Computed values

Task: estimate the r2SCAN result for tetragonal barium copper sulfide BaCu₂S₂ (I4/mmm, No. 139).
Answer: formation energy -1.11 eV per atom

Q: What does r2SCAN give for monoclinic lanthanum copper oxide La₃CuO₅ (P2₁/m, No. 11)?
A: The formation energy is -3.13 eV per atom.

Q: What does r2SCAN give for orthorhombic calcium indium phosphide Ca₅In₂P₆ (Pbam, No. 55)?
A: The formation energy is -1.09 eV per atom.

Task: estimate the r2SCAN result for tetragonal AsCa₄S₄Sc (P4/nmm, No. 129).
Answer: formation energy -2.26 eV per atom

Task: estimate the r2SCAN result for orthorhombic yttrium ruthenium oxide Y₂RuO₅ (Pnma, No. 62).
Answer: formation energy -2.79 eV per atom

Experiment gives SrZrO3 (Pnma) a formation enthalpy of -422.6 kcal/mol, or -3.665 eV/atom (298 K).
Task: estimate the r2SCAN result for orthorhombic strontium zirconium oxide SrZrO₃ (Imma, No. 74).
Answer: formation energy -3.59 eV per atom

Q: What does r2SCAN+rVV10 give for rhombohedral HfP₂Se₆ (R3, No. 146)?
A: The formation energy is -0.58 eV per atom.

Q: What does r2SCAN give for monoclinic tungsten copper silicide WCuSi (C2/m, No. 12)?
A: The formation energy is -0.12 eV per atom.

Q: What does r2SCAN+rVV10 give for triclinic aluminum molybdenum selenide Al₂MoSe₄ (P1̄, No. 2)?
A: The formation energy is -0.85 eV per atom.

Task: estimate the r2SCAN result for LaTi4Pd2 (Cmmm).
Answer: formation energy -0.40 eV per atom

Q: What does r2SCAN give for monoclinic iron arsenide Fe₇As₁₆ (C2/m, No. 12)?
A: The formation energy is -0.05 eV per atom.

Q: What does r2SCAN+rVV10 give for HfZrSnO6 (P-31c)?
A: The formation energy is -3.06 eV per atom.

Task: estimate the r2SCAN result for monoclinic tantalum carbide Ta₇C (C2/m, No. 12).
Answer: formation energy -0.19 eV per atom

Q: What does r2SCAN+rVV10 give for orthorhombic GeSSi (P222₁, No. 17)?
A: The formation energy is -0.34 eV per atom.

Task: estimate the r2SCAN result for orthorhombic rubidium nickel arsenide Rb₂NiAs₂ (Cmcm, No. 63).
Answer: formation energy -0.52 eV per atom

Measurements on WOCl4 (I4) find a formation enthalpy of -671.1 kJ/mol, or -1.159 eV/atom (298.15 K).
Task: estimate the r2SCAN+U+rVV10 result for WOCl4 (I4).
Answer: formation energy -1.23 eV per atom

Task: estimate the r2SCAN result for cubic intermetallic TiTa₁₅Fe₃₂Al₁₆ (Im3̄m, No. 229).
Answer: formation energy -0.29 eV per atom

Task: estimate the r2SCAN+rVV10 result for Co2Sc2Se5 (I4/mmm).
Answer: formation energy -0.90 eV per atom

Q: What does r2SCAN give for CuSc2O4 (P21/c)?
A: The formation energy is -2.92 eV per atom.

Task: estimate the r2SCAN+rVV10 result for tetragonal Ni₂S₂Te (P4/mmm, No. 123).
Answer: formation energy -0.16 eV per atom

Q: What does r2SCAN give for IrAlSi (Pnma)?
A: The formation energy is -0.57 eV per atom.

Task: estimate the r2SCAN result for orthorhombic intermetallic Ti₃Sn₈ (Pmmm, No. 47).
Answer: formation energy -0.18 eV per atom

Task: estimate the r2SCAN+rVV10 result for hexagonal vanadium gold phosphide V₂Au₃P₃ (P6̄m2, No. 187).
Answer: formation energy -0.38 eV per atom

Q: What does r2SCAN+rVV10 give for trigonal zinc gallium selenide ZnGaSe₂ (P3̄m1, No. 164)?
A: The formation energy is -0.55 eV per atom.

Task: estimate the r2SCAN+rVV10 result for trigonal AlAsNiSe (P3m1, No. 156).
Answer: formation energy -0.55 eV per atom

Task: estimate the r2SCAN result for rhombohedral magnesium scandium titanium sulfide Mg₄Sc₃Ti₅S₁₆ (R3̄m, No. 166).
Answer: formation energy -1.76 eV per atom

Q: What does r2SCANh give for cubic lithium magnesium aluminum phosphide Li₇Mg₇AlP₈ (F4̄3m, No. 216)?
A: The formation energy is -0.90 eV per atom.

Q: What does r2SCAN give for orthorhombic yttrium iron aluminum carbide YFe₂AlC (Cmcm, No. 63)?
A: The formation energy is -0.24 eV per atom.

Task: estimate the r2SCAN+rVV10 result for rhombohedral rubidium calcium yttrium telluride Rb₃CaY₃Te₇ (R3m, No. 160).
Answer: formation energy -1.67 eV per atom

Q: What does r2SCAN give for orthorhombic manganese gallium aluminum silicide Mn₂Ga₂AlSi (Pmm2, No. 25)?
A: The formation energy is -0.11 eV per atom.

Task: estimate the r2SCAN result for Ba2CuCoN2 (P21/c).
Answer: formation energy -0.52 eV per atom

Q: What does r2SCAN+U give for orthorhombic GeNiO₅Pt (Pnnm, No. 58)?
A: The formation energy is -1.21 eV per atom.